Crystal, Symmetry, Case, Functional, Remark, Result
Cd3SeTe2, "P-3m1, No. 164", pressurized to 3 GPa, GGA-PBEsol, doubtful, "near-Fermi-level density of states (DOS, window half-width ≈ 0.2 eV) 0.338 states/eV per atom"
Ge2SiC, "Pmm2, No. 25", +2% strain applied along the [010] axis, RPBE, -, "near-Fermi-level density of states (DOS, window half-width ≈ 0.2 eV) 0.218 states/eV per atom; average electron speed at the Fermi level 8.978 10⁵ m/s"
Fe3PtB2, Fmm2, -, TPSS, -, "near-Fermi-level density of states (DOS, window half-width ≈ 0.2 eV) 0.465 states/eV per atom; degree of spin polarisation around EF -30.63 %; largest on-site spin moment 2.341 μ_B"
Mn2CoCuSb2, P-4m2, -, revPBE, -, "near-Fermi-level density of states (DOS, window half-width ≈ 0.2 eV) 0.271 states/eV per atom; degree of spin polarisation around EF 96.89 %; largest on-site spin moment 3.671 μ_B"
CoSi, "F-43m, No. 216", -, revPBE, -, "near-Fermi-level density of states (DOS, window half-width ≈ 0.2 eV) 0.525 states/eV per atom; relative energy E_rel (reference: P213 structure) 948.2 meV atom⁻¹"
B2 AlCo, -, -, r2SCAN+rVV10, -, "near-Fermi-level density of states (DOS, window half-width ≈ 0.2 eV) 0.355 states/eV per atom; average electron speed at the Fermi level 3.300 10⁵ m/s"
SnWS4, -, 2D sheet, LDA, -, "near-Fermi-level density of states (DOS, window half-width ≈ 0.2 eV) 0.357 states/eV per atom"
Pt2Hg3Sn, R3m, -, GGA-PBE, -, "near-Fermi-level density of states (DOS, window half-width ≈ 0.2 eV) 0.458 states/eV per atom"
AlW, "R-3m, No. 166", constrained to the TiAl lattice, GGA-PBE, -, "near-Fermi-level density of states (DOS, window half-width ≈ 0.2 eV) 0.594 states/eV per atom"
GaW3N, "Pm-3m, No. 221", -, GGA-PBEsol, -, "near-Fermi-level density of states (DOS, window half-width ≈ 0.2 eV) 0.481 states/eV per atom"
RuW7, "P-4m2, No. 115", -, rVV10, doubtful, "near-Fermi-level density of states (DOS, window half-width ≈ 0.2 eV) 0.733 states/eV per atom"
Pb2V2Te5, P-3m1, -, rVV10, -, "near-Fermi-level density of states (DOS, window half-width ≈ 0.2 eV) 0.761 states/eV per atom; degree of spin polarisation around EF 91.33 %; largest on-site spin moment 2.084 μ_B"
NiPt3Fe2, "P2/m, No. 10", shear strain of +4.5% between the [001] and [010] directions, GGA-PBEsol, -, "near-Fermi-level density of states (DOS, window half-width ≈ 0.2 eV) 0.970 states/eV per atom; degree of spin polarisation around EF -54.52 %; largest on-site spin moment 2.955 μ_B"
AlCoWTi, "Pmmm, No. 47", -, r²SCAN, -, "near-Fermi-level density of states (DOS, window half-width ≈ 0.2 eV) 1.016 states/eV per atom; average electron speed at the Fermi level 3.192 10⁵ m/s"
W2MoGe3Si3, Cm, -1.5% uniaxial strain along [001], GGA-PBEsol, -, "near-Fermi-level density of states (DOS, window half-width ≈ 0.2 eV) 0.149 states/eV per atom; strain energy 4.569 meV atom⁻¹; axial stress under uniaxial loading (tensile positive) -6.906 GPa"
FeSe, -, "2D sheet, +1% uniaxial strain along the shortest lattice vector", PW91, doubtful, "near-Fermi-level density of states (DOS, window half-width ≈ 0.2 eV) 0.706 states/eV per atom"
Mo, Fm-3m, -, GGA-PBEsol, -, "near-Fermi-level density of states (DOS, window half-width ≈ 0.2 eV) 1.244 states/eV per atom; average electron speed at the Fermi level 5.555 10⁵ m/s"
CuGdSrO4, "I4mm, No. 107", -, LDA, -, "near-Fermi-level density of states (DOS, window half-width ≈ 0.2 eV) 0.259 states/eV per atom; degree of spin polarisation around EF -0.09 %; largest on-site spin moment 6.752 μ_B"
Ag3Nb, "Pm-3m, No. 221", -, r²SCAN, -, "near-Fermi-level density of states (DOS, window half-width ≈ 0.2 eV) 2.085 states/eV per atom; average electron speed at the Fermi level 1.837 10⁵ m/s"
PtTaS4, "P2/m, No. 10", constrained to the TaPtSe4 lattice, PBE+D3(BJ), -, "near-Fermi-level density of states (DOS, window half-width ≈ 0.2 eV) 0.546 states/eV per atom"
NbMo2CrN4, P2/m, -, AM05, -, "near-Fermi-level density of states (DOS, window half-width ≈ 0.2 eV) 0.549 states/eV per atom; largest on-site spin moment 0.002 μ_B"
MoTaN2, "R-3m, No. 166", -, AM05, -, "near-Fermi-level density of states (DOS, window half-width ≈ 0.2 eV) 0.659 states/eV per atom; average electron speed at the Fermi level 5.654 10⁵ m/s"
Ta4BC, I422, +6.75% shear strain between [001] and [100], LAK, -, "near-Fermi-level density of states (DOS, window half-width ≈ 0.2 eV) 0.429 states/eV per atom"
NbYBe2Si2, "P-3m1, No. 164", -, GGA-PBEsol, -, "near-Fermi-level density of states (DOS, window half-width ≈ 0.2 eV) 0.205 states/eV per atom"